Computed values

## tetragonal Ag2CdSiS4 [I-42m, No. 121], Ag-site Au (Au_Ag)
the study of a defect (r²SCAN, against HSE06's band edges) results
defect formation energy (DFE) with E_F at the center of the band gap, under defect-favoring growth conditions: 0.45 eV

## olivine-type Mg2GeS4, Ge-site In (In_Ge)
the study of a defect (r²SCAN, against HSE06's band edges, with one trapped carrier's self-interaction removed) results
defect formation energy (DFE) with E_F at the center of the band gap, under defect-favoring growth conditions: 0.54 eV
defect formation energy at mid-gap on the lowest-energy site under the most favorable growth conditions: 0.54 eV

## monoclinic Bi14Mo5O36 [C2, No. 5], Ga interstitial (Ga_i)
the study of a defect (r²SCAN, against HSE06's band edges, with one trapped carrier's self-interaction removed) results
defect formation energy (DFE) with E_F at the center of the band gap, under defect-favoring growth conditions: 0.96 eV
ΔE_f of the interstitial (E_F at mid-gap, μ of the pure element): -1.03 eV

## monoclinic Cu2GeO3 [Cc, No. 9], Ge-site Sc (Sc_Ge)
the study of a defect (r²SCAN, against HSE06's band edges, with one trapped carrier's self-interaction removed) results
defect formation energy (DFE) with E_F at the center of the band gap, under defect-favoring growth conditions: 0.59 eV

## orthorhombic BiTaO4 [Pnna, No. 52], Co interstitial (Co_i)
the study of a defect (r²SCAN, against HSE06's band edges) results
defect formation energy (DFE) with E_F at the center of the band gap, under defect-favoring growth conditions: 0.11 eV
mid-gap formation enthalpy ΔH_f of the Co interstitial (Δμ_Co = 0 relative to the element): 0.11 eV

## rhombohedral Al2CO [R-3m, No. 166], S interstitial (S_i)
the study of a defect (r²SCAN, against HSE06's band edges) results
defect formation energy (DFE) with E_F at the center of the band gap, under defect-favoring growth conditions: 5.23 eV
ΔE_f of the interstitial (E_F at mid-gap, μ of the pure element): 3.12 eV

## Pb5Zr4TiO15 [Cm], Bi on Zr's site
the study of a defect (r²SCAN, against HSE06's band edges) results
defect formation energy (DFE) with E_F at the center of the band gap, under defect-favoring growth conditions: 0.97 eV

## orthorhombic PNF2 [Cmc21, No. 36], P-site Ge (Ge_P)
the study of a defect (r²SCAN+rVV10, against HSE06's band edges, with one trapped carrier's self-interaction removed) results
defect formation energy (DFE) with E_F at the center of the band gap, under defect-favoring growth conditions: 2.08 eV